Computed values

formula & symmetry & observed & theory & remark & result \\
\hline
Ni4GaGe3 & Pmc21 & - & G0W0 from r²SCAN & - & G0W0 quasiparticle lifetime of electrons 2 eV above the Fermi level 9.1 fs; λ$_{IMFP}$ of electrons at an energy of 2 eV (G0W0) 5.5 nm; λ$_{IMFP}$ of electrons at an energy of 5 eV (G0W0) 1.54 nm; hot-hole lifetime at 2 eV (G0W0) 5.5 fs; hole λ$_{inel}$ (2 eV, G₀W₀) 0.5 nm \\
kagome-staircase Ni$_3$V$_2$O$_8$ & - & - & r²SCAN+U+rVV10 & - & G-modulus 72 GPa; elastic modulus 185 GPa \\
Ba$_2$W$_3$O$_{10}$ & No. 12 & - & DFT (r2SCAN) & - & G-modulus 69 GPa; elastic modulus 176 GPa \\
Li$_3$Co$_3$Ge$_6$O$_{16}$ & No. 4 & - & r²SCAN+U & - & volume 10 Å³ per atom \\
Zr$_3$PbO & No. 63 & - & DFT (r2SCAN) & - & magnetization M 0.0 Bohr magnetons per atom \\
MnO$_2$ & No. 87 & thermal conductivity = 0.65 W/(m K) (α, 300 K, n-type, hydrothermally synthesized sample) & Boltzmann equation in r²SCAN+U & without scattering by spins & κ$_L$,max/κ$_L$,min at 300 K from the r²SCAN+U phonon BTE 3.09; lattice thermal conductivity along the least conductive direction at 300 K (BTE, r2SCAN+U) 35.97 W/m-K; κ$_l$,avg at T = 300 K from r²SCAN+U 61.0 W/m-K \\
Zn$_3$TeS$_2$ & No. 9 & - & DFT (r2SCAN) & - & LTC in the direction of easiest heat flow at 300 K from the phonon Boltzmann equation at the r2SCAN level 14.77 W/m-K; lattice thermal conductivity enhancement on isotopic purification at 300 K (r2SCAN) 6.2 % \\
RbSn$_2$Sb$_2$ & No. 166 & - & r²SCAN+rVV10 & - & principal plasma energy ratio ħω_p,mid/ħω_p,max 1; integrated solar absorptance A$_{sol}$ of an optically flat surface 57 %; light transmittance τ$_v$ of a layer of thickness 10 nm under daylight illumination 31 %; −Re(ε)/Im(ε) at a wavelength of 633 nm 0.00; reflectance at 633 nm 41 %; ΔR between polarizations at 633 nm 1 points \\